Crystal, Symmetry, Case, Theory, Remark, Result, experiment
Ti₂TaHfSi₄, "Pmm2, #25", -, PET-OMat-S (machine-learned potential), -, wavenumber of the lowest-lying optical phonon at the Brillouin zone centre (negative if imaginary) 44.84 1/cm, -
anatase HfO₂, "I4₁/amd, #141", -, DFT (PBE), -, formation energy from the elements -3.60 eV per atom, "HfO2 (monoclinic, P21/c): formation enthalpy = -1144.7 kJ/mol, or -3.9547 eV/atom (298 K)"
ZrPbO₃, "P4mm, #99", biaxially strained by -2% in the (001) plane, DFT (PBEsol), without LO-TO splitting, ω_max(Γ) 585 1/cm, -
Sr₂N, "R3̄m, #166", +2.4% axial strain in the [0001] direction, PW91, -, volume 30.5 Å^3/atom, -
Sn₂Cs₂Cl₃Br₃, "P4̄m2, #115", -, DFT-LDA, -, conduction-band effective mass 0.17 mₑ, -
Al₂PAs, "R3m, #160", -, DFT (PBEsol), without LO-TO splitting, ω_max(Γ) 439 1/cm, -
SnFe₂PbO₆, "R3, #146", -2.4% axial strain in the [0001] direction, PBE+U, -, net magnetic moment μ 0.00 μB/atom, -
ReTaS₃Se, "P3m1, #156", -, PBE+D3(BJ), -, volume 18.4 Å^3/atom, -
rutile GeO2, P42/mnm, -0.75% uniaxial strain along [001], DFT (PBE), -, calculated lowest direct band-gap energy E_dir 1.708 eV, "unstrained GeO2 (rutile, P42/mnm): band gap = 4.68 eV"
TiAlO3, R3c, -, SevenNet-l3i5 (machine-learned potential), -, formation energy from the elements -2.86 eV per atom, -
Fe₂GeSi, "P2₁, #4", P = 3 GPa, DFT (PBE), -, maximum distance from Fe to its first-shell neighbors 2.831 Å; (V − V0)/V0 -1.567 %, -
Al₃InZn₂O₈, "Cm, #8", "under uniaxial strain of +2% in the [100] direction, other dimensions fixed", HSE06@PBE, -, calculated lowest direct band-gap energy E_dir 3.795 eV, -